Simulation summary

Calculations on an O atom (bonded to 1 In and 2 Ga; 3.71 Å from the defect) at interstitial H (charge +1; as a hydroxyl; nearest metals Ga at 2.3 Å, Ga at 2.4 Å, Ga at 2.7 Å, Ga at 2.8 Å and In at 2.9 Å) in amorphous oxide of In and Ga in the atomic ratio 1:1 with DFT-r2SCAN (remark: not checked against measurements; a learned potential made the glass; without the cell's charged background, about 0.2 eV higher per unit of positive charge; with the core hole its sign may differ) yield an initial-state contribution to the O 1s binding energy shift from the average over O atoms in the defect-free film of 0.52 eV and a ΔE$_B$(O 1s, initial state) with respect to the same site in the defect-free cell of 0.22 eV.
With ωB97X-D3(BJ), we obtain for the gas-phase protolysis Ru(acac)2(CO)2 + HCl → Ru(acac)Cl(CO)2 + Hacac (Hacac: acetylacetone (enol), acac: acetylacetonate) a Ru–Cl internuclear separation for the new bond in the first-listed product of 2.31 Å, a Mayer bond index for the Ru-Cl bond formed in the first product of 1.01, a net atomic charge of Ru in the first product by Hirshfeld partitioning of 0.46 e, an interatomic distance R(H-O) of the newly created bond in the second product of 1.01 Å and a MBO of the newly formed H–O bond in product 2 of 0.86.
Calculations on an ordered monolayer of the amine C6H7N (R-NH2 → RNH2*, R = phenyl) on bare tetragonal SrTiO3(001), TiO2-ended (2.2 molecules per nm², 2 per cell) with BEEF-vdW on rev-vdW-DF2 geometries (remark: not checked against measurements) yield a per-molecule reaction energy ΔE$_r$ (from the uncoated surface and gaseous reactant, ΔE$_r$ < 0 favorable) of -1.01 eV.
With DFT (LDA), we obtain for 2D SnS (monolayer, SnS prototype) (at +4% biaxial strain, in a form that is relaxed from a start with the two planes slid opposite ways, and the metals close together between the chalcogens, on the polar form's lattice) (remark: not checked against measurements) an energy relative to the polar phase of 384.00 meV per 4-atom cell.
With transition-state theory on rev-vdW-DF2//r2SCAN+rVV10, we obtain for the etch step (*Si)SiF3 + Br(g) → *Si• + SiBrF3(g) (Br• breaking the last Si-Si back bond; once the site has reacted with 2 F2) on Si(111) whose top-layer Si atoms each carry one F (1.15 nm^2 surface supercell) (remark: r2SCAN+rVV10 missed its lab check on barriers; an adsorbed atom starts beneath the surface; semilocal DFT tends to lower or remove radicals' barriers; without the halogen atom's spin-orbit coupling) a log10 of the reaction rate per free site (s⁻¹) from the gas at 1 Torr and 25 °C of 3.0, a log10 of the reaction rate per free site (s⁻¹) from the gas at 1 Torr and 250 °C of 3.4 and a log10 of the reaction rate per free site (s⁻¹) from the gas at 1 Torr and 600 °C of 3.7.
Calculations on the reaction O2* → 2 O* on Ru(10-15) precovered with 2.2 tmm per nm² (1.35 nm² cell, tmm: trimethylenemethane) with RPBE//rev-vdW-DF2 (remark: the layer rearranges into a lower form than its reference; an adsorbed state may be short-lived; it may split as it lands; counts from the reactant's rearranged layer; the search may have missed a lower arrangement of the layer; no saddle was found on the path) yield an energy of the highest point on the proposed path relative to the adsorbed reactant of 0.00 eV.
With G0W0@ωB97X-D3(BJ)//ωB97X-D3(BJ), we obtain for gaseous SnCl2(OiPr) (name: dichloro(isopropoxo)tin) (remark: not checked against measurements) a binding energy of occupied level 25, counted from the highest, with levels of like energy grouped of 25.1 eV and a binding energy of occupied level 26, counted from the highest, with levels of like energy grouped of 30.5 eV.
With harmonic transition-state theory on RPBE//rev-vdW-DF2, we obtain for RuCl2(CO)3* → RuCl(CO)3* + Cl* on a RuSi(110) slab (CsCl type, Ru/Si-terminated) with a preadsorbed Cl coverage of 5.1 nm⁻² (supercell area of 0.97 nm²) (remark: the surface itself rearranges; an adsorbed state may be short-lived; the layer rearranges into a higher form than its reference, and a lower one may exist; may be too fast, as any rise to the separated fragments isn't counted; the reactant is unbound in this method, so this means little) a log10 of the forward rate coefficient in s⁻¹ at 200 °C of 12.6, a log10 of the forward rate coefficient in s⁻¹ at 300 °C of 12.7 and a log10 of the forward rate coefficient in s⁻¹ at 400 °C of 12.8.
With BEEF-vdW on rev-vdW-DF2 geometries, we obtain for an ordered monolayer of the phosphonic acid C4H11O3P (R-PO(OH)2 → RPO3H* + H*, R = butyl, H* on a surface anion) on bare AlN(10-10) (2.59 molecules per nm², 2 per cell) (remark: not checked against measurements; protons moved, so the layer isn't quite the equation's product) a per-molecule reaction energy ΔE$_r$ (from the uncoated surface and gaseous reactant, ΔE$_r$ < 0 favorable) of -6.32 eV.
With r2SCAN+rVV10//rev-vdW-DF2, we obtain for CH3 adsorbed on Mo(321) precovered with 2.4 (Cp) per nm² (1.67 nm² cell) (remark: the same calculation in rev-vdW-DF2 missed its lab check on clean surfaces; the layer has a lower arrangement that the search missed) an adsorbate binding energy (negative = attractive) of -2.40 eV.
Calculations on the aqueous cleavage of the Si-Si bond of SiF-Si at a corner of a ten-atom cage cut from silicon and capped with H, as on a (111) face (a cluster model of silicon) by HF2⁻ with NH4⁺ (3 further explicit waters, etchant at 1 mol/L, its parts already together, associative path) with ωB97M-V/SMD//B3LYP-D4 (remark: this method missed its lab check) yield a Gibbs free energy barrier at 25 °C (largest rise from the reactants or any preceding minimum) of 84.8 kJ mol⁻¹ and a log10 of the reaction rate per bond in 1/s from the Eyring equation at 25 °C with the preassociated etchant complex at 1 M of -2.1.
Calculations on an O atom (in C6H13O3V; bonded to C and V) of the adsorbed product of the step O-VO(OiPr)2* + H → O-VO(OiPr)(OCMe2)* + H2 (earlier: VO(OiPr)3 binds at O-H and loses OiPr as iPrOH) on (101) surface of α-cristobalite SiO$_2$ with a single-silanol density of 4.9 nm⁻² (coverage = 0.61/nm2) with r2SCAN ΔSCF on r2SCAN+rVV10 geometries (remark: its lab check passed, but had no case like this; the product may have lower forms; less sure, as electrons probably drifted into a level that the hole pulls down) yield an E$_B$(O 1s) (adsorbate-free surface E$_{vac}$ = 0, calibrated to one experimental line) of 538.19 eV, an O 1s core-level shift with respect to the substrate line of 0.22 eV and a final-state (screening) contribution to the O 1s binding energy shift from the substrate line of -0.66 eV.
With r2SCAN with a full core hole, we obtain for an O atom (neighbours Zn at 2.10 Å (which has 5 O), In at 2.20 Å (5 O), In at 2.27 Å (5 O), In at 2.33 Å (6 O); 2.66 Å from the defect) at an O vacancy (charge +2; the missing O was bonded to 2 In and 2 Zn; nearest metals Zn at 2.5 Å, Zn at 2.5 Å, In at 2.5 Å, In at 3.0 Å and Zn at 3.1 Å) in amorphous 2:1:3 indium-gallium-zinc oxide (spectral broadening 1 eV, measured ZnO peak used as the energy calibration standard) (remark: such values missed their lab check; a learned potential made the glass) an oxygen K-edge photoabsorption onset (defined by σ reaching 0.25 Mb) of 531.23 eV, an intensity-weighted mean energy of the O K-edge absorption (528–548 eV) of 537.88 eV, a position of the 1st of 3 absorption peaks at the O K edge of 533.0 eV, an O K-edge absorption peak energy (2nd of 3 peaks) of 538.3 eV and an O K-edge absorption peak energy (3rd of 3 peaks) of 546.8 eV.
Calculations on a Ga atom (bonded to 4 O; 3.86 Å from the defect) at an O vacancy with one H 2.8 Å away (charge -1; as H on metal; the missing O was bonded to 3 In and 1 Ga; the metals nearest to the vacant site are Ga at 1.4 Å, In at 2.0 Å, In at 2.5 Å, In at 3.6 Å and Ga at 3.9 Å) in amorphous 3:1:1 indium-gallium-zinc oxide with HSE06 on r2SCAN geometries (remark: such values missed their lab check; a learned potential made the glass; metals trap two of the electrons, and in HSE06 such forms are almost never as stable as charge +1) yield a ⁷¹Ga quadrupole coupling C_Q (eQV_zz/h) of 9.7 MHz.
Calculations on a Ga atom (bonded to 4 O; 2.73 Å from the defect) at an O vacancy with one H 3.9 Å away (charge +1; as H on metal; the missing O was bonded to 3 Ga; the metals nearest to the vacant site are Ga at 1.8 Å, Ga at 2.1 Å, Ga at 2.4 Å, Ga at 2.9 Å and Ga at 3.2 Å) in amorphous Ga-Zn oxide (Ga:Zn = 5:1) with HSE06 on r2SCAN geometries (remark: such values missed their lab check; a learned potential made the glass; the sign means little, as η is near 1) yield a ⁷¹Ga quadrupole coupling C_Q (eQV_zz/h) of -13.8 MHz.
With DFT-r2SCAN, we obtain for Mg diffusion by exchange with a vacancy in hexagonal VN (vanadium mononitride) [P$\bar{6}$m2] (on the V sublattice, in a pair with one V vacancy) (remark: not checked against measurements; a structure wasn't relaxed in its final electronic state) a solute–vacancy binding enthalpy at 0 K (positive when the pair is bound) of 0.57 eV.
Calculations on a single Ti adatom on clean ZrN(100) with r2SCAN+rVV10 (remark: this method missed its lab check on barriers; the program warned about an electronic state) yield a surface migration energy by the hopping mechanism, easiest direction of 1.128 eV.
With harmonic transition-state theory on rev-vdW-DF2, we obtain for the reaction Ni(iPr-amd)2* → Ni(CH$_3$CH(CH$_2$)NC(CH$_3$)NCH(CH$_3$)CH$_3$)(iPr-amd)* + H* on Al/Ni-terminated NiAl(110) precovered with 2.4 CH$_3$ per nm² (1.64 nm² cell, iPr-amd: N,N'-diisopropylacetamidinate) (remark: this method missed its lab check on clean surfaces' barriers; DFT didn't follow the whole path; may be too fast, as any rise to the separated fragments isn't counted) a log10 of the forward rate coefficient in s⁻¹ at 200 °C of 4.2, a log10 of the forward rate coefficient in s⁻¹ at 300 °C of 5.8 and a log10 of the forward rate coefficient in s⁻¹ at 400 °C of 7.0.
Calculations on the ligand transfer O* + SOCl2 → O-SOCl* + Cl*, which hands Cl to a top Sc atom (originally bonded to 5 O) on adsorbate-free Sc$_2$O$_3$(111) (bixbyite) (1.67 nm^2 surface supercell) with r2SCAN+rVV10 (remark: the ligand ends on another atom) yield a r(Cl-Sc) in the product, atoms meant to bond of 4.23 Å and a product-state length of the new S-O bond of 1.56 Å.
With ωB97M-V/SMD//B3LYP-D4, we obtain for the aqueous oxidation of the Ge-Ge bond of GeH3-GeH3 (a cluster model of germanium) by H2O2 with HF (3 additional explicit water molecules, 1 M preassociated etchant, single-step oxidation) (remark: this method missed its lab check; probably too high, as this functional overestimates saddles with a long O-O bond) an electronic energy of the transition state relative to the separated reactants (2 Ge-O bonds form, Ge-Ge breaks, O-O breaks and H transfer) of 130.7 kJ/mol.
Calculations on the gas-phase protolysis Ru(dmpd)2 + N2H4 → Ru(NH2NH)(dmpd) + Hdmpd (Hdmpd: 2,4-dimethyl-1,3-pentadiene, dmpd: 2,4-dimethylpentadienyl) with ωB97M-V//ωB97X-D3(BJ) yield an Eckart tunneling correction factor for the highest transition state at 100 °C of 1, an Eckart tunneling correction factor for the highest transition state at 200 °C of 1, an Eckart tunneling correction factor for the highest transition state at 300 °C of 1 and an Eckart tunneling correction factor for the highest transition state at 400 °C of 1.
Calculations on an As atom (bonded to 1 As at 2.51 Å and 2 Ga at 2.52 to 2.56 Å; 0.0 Å from the defect's centre; 0.8 Å into the GaAs from the interface) at an As dangling bond (backed by two Ga) (charge +1; 0.8 Å into the GaAs from the interface) in a stack of Al2O3 on As-terminated GaAs(001) with r2SCAN ΔSCF on HSE06 geometries (remark: atoms' shifts narrowly missed their lab check; one small model of the interface) yield an As 3d core-level shift (CLS) from the mean binding energy inside the GaAs in the absence of the defect of 0.51 eV.
With DFT-HSE06, we obtain for Si replacing Hf complexed with Al replacing Zr (Si$_{Hf}$–Al$_{Zr}$) in HfZrO$_4$ (HZO) [Pc] (polar orthorhombic phase, Hf and Zr in alternate (001) planes, charge 0, spin 1/2, about C1 symmetry, nucleus: O with 1 Si at 1.86 Å, 1 Hf at 2.10 Å and 1 Zr at 2.25 Å, 2.23 Å from the atom with the most spin) (remark: a lower, rearranged state exists) an oxygen-17 hyperfine interaction tensor eigenvalue closest to zero of -9.58 MHz, a ¹⁷O HFC principal value A$_{ii}$ (second largest in magnitude) of -10.3 MHz, a ¹⁷O HFC principal value A$_{ii}$ (greatest in magnitude) of -129 MHz and a core contribution to the ¹⁷O Fermi contact term of 33.6 MHz.
With HSE06 on r2SCAN+rVV10 geometries, we obtain for Ca/Hf co-substituted Al$_{0.67}$Sc$_{0.33}$N in the layered hexagonal phase, kept flat, with cation-site fractions of 4.17% and 4.17%, respectively (0 GPa, Al$_{28}$Sc$_{16}$Hf$_2$Ca$_2$N$_{48}$ quasirandom supercell, single configuration) (remark: not checked against measurements) an energy referenced to the wurtzite polymorph of 56.5 meV per formula unit.
With TASK on r2SCAN geometries, we obtain for Si-doped cubic BN (F-43m) with 1.56% of the B sites substituted (1.3×10²¹ cm⁻³) (periodic dopants in the neutral charge state, lattice vectors of the r2SCAN-relaxed undoped host, spin-orbit effects omitted) (remark: not checked against measurements) a free-electron density normalized to the dopant density (n/N$_{dop}$) of 1.
Calculations on 5-atom rhenium cluster on the (100) surface of copper (lowest-energy structure found, unreacted with the surface) with r2SCAN+rVV10 (remark: this method missed its lab check) yield an average adatom–adatom binding energy per atom of the cluster, isolated-adatom reference (positive = attractive) of 2.18 eV, a detachment energy of one atom to an isolated adatom of 2.13 eV, an energy per atom relative to the bulk metal of 2.21 eV, a binding energy per atom relative to free atoms (positive = bound) of 5.75 eV and a fragmentation energy, N → 3 + 2 atoms, both fragments adsorbed of 3.82 eV.
Calculations on S on O's site in alpha-quartz GeO2 [P3121] (charge +1, spin 1/2, about C1 symmetry, nucleus: Ge with 3 O at 1.72 Å and 1 S at 2.26 Å, 2.26 Å from the atom with the most spin, mean of 2 alike) with PBEsol on HSE06 geometries (remark: a lower, rearranged state exists) yield a germanium-73 quadrupole coupling constant (QCC) of -41.3 MHz and a Voronoi atomic spin population ρ of -0.001 electrons.
Calculations on Mo segregated at the Σ3 (111)[1$\bar{1}$0] symmetric tilt grain boundary in fcc Rh (one segregated atom for every 0.75 nm² of boundary) with RPBE (remark: the same calculation in r2SCAN missed its lab check) yield an impurity segregation energy from substitutional solution in bulk rhodium, energetically most favourable site (negative if bound) of -0.05 eV.
Calculations on the gas-phase proton-transfer ligand exchange between CoCl$_2$ and HN(CH$_3$)$_2$ forming Co(N(CH$_3$)$_2$)Cl + HCl with CCSD(T)//ωB97X-D3(BJ) (remark: the same calculation in ωB97M-V missed its lab check on transition metals' reaction enthalpies) yield a 298 K reaction enthalpy of 78.4 kJ mol⁻¹.
With DFT-r2SCAN, we obtain for B migration by the interstitial mechanism in RuO2 [P42/mnm] (at the highest saddle for diffusion in three dimensions, B next to 4 O, host Ru displaced off the lattice sites) (remark: run without spin, though r2SCAN would give the crystal moments) a ħω of B (softer of two modes perpendicular to the path, fixed host) of 89 meV and a higher vibrational energy ħω of B perpendicular to the migration path (host atoms fixed) of 110 meV.
With B3LYP-D4/C-PCM, we obtain for the fourth intermediate in the aqueous oxidation of the Ge-Si bond of Ge(SiH3)2(OH)-SiH3 (a cluster model of SiGe) by H2O2 with F⁻ (3 further explicit waters, etchant at 1 mol/L, its parts already together, multistep oxidation; at this point: with the bond broken and nothing in its place) a Ge–Si distance to the leaving group of 4.148 Å.
Calculations on the surface step Ti(CH$_3$)Cl$_3$* + SiCl$_3$* → Ti(CH$_3$)Cl$_2$* + SiCl$_4$* at the Si-terminated (021) surface of C49-phase TiSi$_2$ (axes a < c < b) with rev-vdW-DF2 (remark: this method missed its lab check; an adsorbed state has a lower form, perhaps behind a barrier; the path may rise further; only an estimate, as no saddle converged; further bonds break past the saddle) yield an E$_{act}$ vs. separately adsorbed reactants of 0.21 eV.